Computed values

| Formula | System | Theory | Remark | Result |
|---|---|---|---|---|
| unsupported 8-cation-layer HfO2 (011) slab cleaved from the centrosymmetric orthorhombic Pbcn phase | indexed with a = 4.9 Å, b = 5.7 Å, c = 5.2 Å, coverage of 2 H2O per 38 Å² on each surface | r2SCAN on r2SCAN+rVV10 geometries | not checked against measurements; sensitive to the arrangement of H | absolute value of the vacuum-level discontinuity across the film 0.04 eV |
| a free-standing (010) film of 6 cation layers cut from brookite (Pbca) TiO2 | indexed on a 9.2 × 5.4 × 5.1 Å cell, with 2 HF taken up on each face per 47 Å² cell | r2SCAN+rVV10 | not checked against measurements; sensitive to the arrangement of H | absolute value of the vacuum-level discontinuity across the film 0.39 eV; shift in bulk-based ionization potential from the bare-slab value (averaged over both surfaces) 0.63 eV |